r2SCAN meta-GGA gives LaPuCd2Sb2O2 [P4mm, tetragonal] a net magnetic moment μ of 0.0 Bohr magnetons per atom.
r2SCAN meta-GGA predicts that Mg2Ag2Ga [C2/m, monoclinic] has an elastic constant C44 of 31.2 GPa, an elastic constant C55 of 46.0 GPa, an elastic constant C66 of 14.9 GPa, an elastic constant C15 of -1.0 GPa, an elastic constant C25 of -0.7 GPa and an elastic constant C35 of 4.6 GPa.
r2SCAN meta-GGA predicts that ScTi5Sn3 [P63/mcm, hexagonal] has a ΔEf of -0.4 eV per atom.
r2SCAN meta-GGA gives HfNbSn [I4/mmm] a L* value of 78, a redness (a*) of -1, a CIELAB b* of 4 and a C*ab of 4.
r²SCAN+U predicts that Na5LiMn2(CO3)2(PO4)2 [Pm, monoclinic] has a net magnetic moment μ of 0.0 Bohr magnetons per atom.
r2SCAN meta-GGA gives Pb2OsO6 [P21/c] a solar absorptance of an opaque sample of 58 %, a daylight transmission at 10 nm thickness of 58 %, a width of the hyperbolic region of 0.00 eV and an average interband contribution to Im(ε) in the 800–2500 nm range of 22.
r²SCAN+rVV10 shifted to the HSE06 gap predicts that KIn3Cl6 [P21/c, monoclinic] has an E_onset (direct absorption, α = 1/μm) of 3.66 eV, a calculated absorption onset energy minus bandgap of 0.12 eV, an E_onset (direct absorption, α = 10/μm) of 3.75 eV, an α_dir(589 nm) of 0.00 per μm and an ideal solar conversion efficiency of a 0.5 micron thick PV cell without phonon-assisted absorption of 0.7 %.
r2SCAN meta-GGA gives Ru2CrSi [Fm-3m] a mean Cr spin moment together with the spin it induces in its surroundings of 2.06 μB.
HSE06 hybrid DFT predicts that CoVS2 [Pnma, orthorhombic] has a calculated band-gap energy of 0.0 eV.
r2SCAN meta-GGA gives BaRe2O8·H2O [P-1, triclinic] an O–H nearest-neighbor distance of 0.97 Å, a Re–O nearest-neighbor distance of 1.72 Å and a Ba–O nearest-neighbor distance of 2.71 Å.
r²SCAN+rVV10 gives C24H26Cl2CoN4O16 [P-1] a ΔEf of -0.2 eV per atom.
r²SCAN+rVV10 gives BaCdBiF [P4/nmm, tetragonal] a K0 of 43 GPa.